Computed values

Task: estimate the DFT (PBE) result for K3 Nb1 O8 (I4̄2m).
Answer: calculated band gap 2.86 eV

Q: What does rev-vdW-DF2 give for Mo1 S8 Ta2 Ti1 (Pmm2) (biaxial ε∥ = +0.5%, (010) plane)?
A: The calculated band gap is 0.00 eV.

In the lab, unstrained Cu2O (cuprite, Pn-3m) shows a band gap of 2.0 eV.
Q: What does LAK give for Cu2O (Pn-3m) (+3% uniaxial strain along [111])?
A: The calculated band gap is 0.89 eV.

Q: What does SCAN give for TaNb5P6 (P-6)?
A: The calculated band gap is 0.00 eV.

Q: What does HSE06@PBE give for Al1 B2 Sb3 (Imm2)?
A: The calculated band gap is 0.74 eV.

Q: What does GLLB-SC give for ordered Sn₀.₂Ge₀.₈Te (Cm) (-1.2% uniaxial strain parallel to [100])?
A: The calculated band gap is 0.42 eV.

Q: What does DFT (r2SCAN) give for Pt6 Si2 Ti1 (P6̄) (biaxial ε∥ = -3%, (0001) plane)?
A: The calculated band gap is 0.00 eV.

Q: What does hybrid DFT (HSE06) give for GaBP2 (P-4m2) (on the lattice of InBP2)?
A: The calculated band gap is 0.91 eV.

Task: estimate the AM05 result for CdHgV2O7 (C2).
Answer: calculated band gap 1.99 eV

Task: estimate the DFT (r2SCAN) result for Hf1 N5 Nb4 (I4/mmm) (at 12 GPa).
Answer: calculated band gap 0.00 eV

Q: What does PBE+D3(BJ) give for Al4Te2SeS (P3m1) (+3% biaxial strain in the (0001) plane, other dimensions held)?
A: The calculated band gap is 0.90 eV.

Q: What does PW91 give for Au3 Pd3 Sn2 (R3̄m)?
A: The calculated band gap is 0.00 eV.